Computed values

Compound, Symmetry, System, Method, Remark, Result
LuGaGe, Imma, -, revPBE+D3(BJ), -, density of states within about 0.2 eV of the Fermi level 0.399 states/eV per atom
cubic RuCu2Al, Fm-3m, -, r²SCAN, -, density of states within about 0.2 eV of the Fermi level 0.579 states/eV per atom; mean Fermi velocity 3.946 10⁵ m/s
hexagonal SnSe (tin monoselenide), P63/mmc, -, r²SCAN, -, density of states within about 0.2 eV of the Fermi level 0.174 states/eV per atom; mean Fermi velocity 6.396 10⁵ m/s
GaBNP, P3m1, at 4 GPa, vdW-DF-C09, -, density of states within about 0.2 eV of the Fermi level 0.159 states/eV per atom; mean Fermi velocity 12.12 10⁵ m/s
monoclinic FeCo5, P2/m, -, PBEsol, -, density of states within about 0.2 eV of the Fermi level 1.039 states/eV per atom; spin polarisation near the Fermi level -65.14 %; largest spin moment on one atom 2.436 μB
orthorhombic MoMnO4, Cmmm, at 5 GPa, LDA, -, density of states within about 0.2 eV of the Fermi level 0.507 states/eV per atom; spin polarisation near the Fermi level -42.43 %; largest spin moment on one atom 1.954 μB
CuO (copper(II) oxide), -, 2D sheet, WC, -, density of states within about 0.2 eV of the Fermi level 0.606 states/eV per atom
Nb4TiCN4, R3m, at 2.5 GPa, LDA, -, density of states within about 0.2 eV of the Fermi level 0.440 states/eV per atom
tetragonal Mg2Co3Ni3C2, P-4m2, -1.5% isotropic strain within the (001) plane, LDA, -, "density of states within about 0.2 eV of the Fermi level 0.517 states/eV per atom; energy relative to the unstrained cell 7.155 meV/atom; mean in-plane stress, positive in tension -7.786 GPa"
cubic YAs (yttrium arsenide), Fm-3m, with the lattice vectors of YSb, PBEsol, -, density of states within about 0.2 eV of the Fermi level 0.101 states/eV per atom
Nb, Im-3m, -, PBE, -, density of states within about 0.2 eV of the Fermi level 1.537 states/eV per atom; mean Fermi velocity 5.529 10⁵ m/s
HfNbO4, P-4m2, -, PBE+rVV10L, -, density of states within about 0.2 eV of the Fermi level 0.683 states/eV per atom
cubic ordered NaIn0.5Al0.5, F-43m, with the lattice vectors of Na2InGa, PBEsol+D3(BJ), -, density of states within about 0.2 eV of the Fermi level 0.156 states/eV per atom; mean Fermi velocity 6.190 10⁵ m/s
orthorhombic TaWN2, Pmm2, -, r²SCAN, -, density of states within about 0.2 eV of the Fermi level 0.379 states/eV per atom; mean Fermi velocity 5.176 10⁵ m/s
Pt6GeSi2, P31m, -, MS2, doubtful, density of states within about 0.2 eV of the Fermi level 0.178 states/eV per atom
AuZn, Pm-3m, on the lattice of MnZn, r²SCAN, -, density of states within about 0.2 eV of the Fermi level 0.217 states/eV per atom; mean Fermi velocity 15.45 10⁵ m/s